DFT results

fluorite ZrO₂ was studied in PBE0@PBE, where its calculated band gap equals 6.03 eV. When ZrO2 (Fm-3m) is measured, the band gap is 5.8 eV (cubic fluorite, indirect).
Within DFT (r2SCAN), LuAlSi2O7 (space group C2/c) (on the lattice of LuScSi2O7) is found to have a calculated band gap of 4.51 eV.